First-principles data

trigonal ordered Sc0.1Al0.9N [P3m1] | r²SCAN, for one domain at 0 K | magnitude of the longitudinal piezoelectric coefficient d_33 along c: 3.3 pC/N
tetragonal silicon dioxide [I-4] | r²SCAN, for one domain at 0 K | magnitude of the longitudinal piezoelectric coefficient d_33 along c: 0.0 pC/N
trigonal ordered Sc0.125Al0.875N [P3m1] | r²SCAN, for one domain at 0 K | magnitude of the longitudinal piezoelectric coefficient d_33 along c: 7.6 pC/N
orthorhombic magnesium silicon nitride [Pna2_1] | r²SCAN, for one domain at 0 K | magnitude of the longitudinal piezoelectric coefficient d_33 along c: 0.0 pC/N
tetragonal caesium tantalate [P4mm] | r²SCAN, for one domain at 0 K | magnitude of the longitudinal piezoelectric coefficient d_33 along c: 6.5 pC/N
rhombohedral Ba7HfTi6O21 [R3] | r²SCAN, for one domain at 0 K | magnitude of the longitudinal piezoelectric coefficient d_33 along c: 12.6 pC/N
orthorhombic CaMg2WN4 [Pmn2_1] | r²SCAN, for one domain at 0 K | magnitude of the longitudinal piezoelectric coefficient d_33 along c: 14.9 pC/N
orthorhombic zinc nitride fluoride [Pna2_1] | r²SCAN, for one domain at 0 K | magnitude of the longitudinal piezoelectric coefficient d_33 along c: 5.7 pC/N
orthorhombic SrMgZn2O4 [Pmn2_1] | r²SCAN, for one domain at 0 K | magnitude of the longitudinal piezoelectric coefficient d_33 along c: 12.8 pC/N
rhombohedral sodium tantalum oxide [R3c] | r²SCAN, for one domain at 0 K | magnitude of the longitudinal piezoelectric coefficient d_33 along c: 25.5 pC/N
orthorhombic NaZnAlS3 [Pmn2_1] | r²SCAN, for one domain at 0 K | magnitude of the longitudinal piezoelectric coefficient d_33 along c: 8.7 pC/N
Ba3BiFeTi3O12 [R3m] | PBEsol+U, for one domain at 0 K | magnitude of the longitudinal piezoelectric coefficient d_33 along c: 11.1 pC/N
orthorhombic SrGaAsTe [Cmc2_1] | r²SCAN, for one domain at 0 K | magnitude of the longitudinal piezoelectric coefficient d_33 along c: 15.3 pC/N
tetragonal Ba2WO5 [P4mm] | r²SCAN, for one domain at 0 K | magnitude of the longitudinal piezoelectric coefficient d_33 along c: 26.6 pC/N
orthorhombic CaGeN2 [Pna2_1] | r²SCAN, for one domain at 0 K | magnitude of the longitudinal piezoelectric coefficient d_33 along c: 13.9 pC/N
monoclinic LiCaMgAlS4 [Pc] | PBEsol, for one domain at 0 K | magnitude of the longitudinal piezoelectric coefficient d_33 along c: 94.1 pC/N
orthorhombic niobyl phosphate [Pna2_1] | r²SCAN, for one domain at 0 K | magnitude of the longitudinal piezoelectric coefficient d_33 along c: 24.2 pC/N
monoclinic CsNbO2F2 [Pc] | r²SCAN, for one domain at 0 K | magnitude of the longitudinal piezoelectric coefficient d_33 along c: 103.3 pC/N
orthorhombic K2LiTaSe2S2 [Fmm2] | r²SCAN+rVV10, for one domain at 0 K | magnitude of the longitudinal piezoelectric coefficient d_33 along c: 0.6 pC/N
YFeO3 [R3c] | r²SCAN+U, for one domain at 0 K | magnitude of the longitudinal piezoelectric coefficient d_33 along c: 21.7 pC/N
monoclinic barium gallate [P2_1] | r²SCAN, for one domain at 0 K | magnitude of the longitudinal piezoelectric coefficient d_33 along c: 0.0 pC/N
orthorhombic Ba3Zn7O10 [Cmc2_1] | r²SCAN, for one domain at 0 K | magnitude of the longitudinal piezoelectric coefficient d_33 along c: 101.8 pC/N
orthorhombic Ba2Zn5O7 [Cmc2_1] | r²SCAN, for one domain at 0 K | magnitude of the longitudinal piezoelectric coefficient d_33 along c: 1.8 pC/N
SrMgCd2O4 [Pmn21] | r²SCAN, for one domain at 0 K | magnitude of the longitudinal piezoelectric coefficient d_33 along c: 50.9 pC/N
rhombohedral La3YGa4O12 [R3c] | r²SCAN, for one domain at 0 K | magnitude of the longitudinal piezoelectric coefficient d_33 along c: 11.5 pC/N
orthorhombic Mg2TaN3 [Cmc2_1] | r²SCAN, for one domain at 0 K | magnitude of the longitudinal piezoelectric coefficient d_33 along c: 24.9 pC/N
tetragonal LiBaMgGaS4 [I-4] | r²SCAN, for one domain at 0 K | magnitude of the longitudinal piezoelectric coefficient d_33 along c: 0.0 pC/N
ferroelectric LN | r²SCAN, for one domain at 0 K | magnitude of the longitudinal piezoelectric coefficient d_33 along c: 7.3 pC/N
tetragonal rubidium niobate [P4mm] | r²SCAN, for one domain at 0 K | magnitude of the longitudinal piezoelectric coefficient d_33 along c: 33.5 pC/N
rhombohedral ordered NaSn0.5Ge0.5I1.5Br1.5 [R3] | r²SCAN+rVV10, for one domain at 0 K | magnitude of the longitudinal piezoelectric coefficient d_33 along c: 83.9 pC/N
monoclinic Bi2FeGaO6 [Pc] | r²SCAN+U, for one domain at 0 K | magnitude of the longitudinal piezoelectric coefficient d_33 along c: 128.3 pC/N
wurtzite magnesium sulphide | r²SCAN, for one domain at 0 K | magnitude of the longitudinal piezoelectric coefficient d_33 along c: 12.6 pC/N